Calculated properties

gaseous SiCl3(acac)⁻, doublet, anion of: (acetylacetonato)trichlorosilane / ωB97X-D3(BJ) / θ_min(Cl–Si–O) 87 degrees / maximum Cl-Si-O angle 176 degrees / angle between two Si–O bonds 96 degrees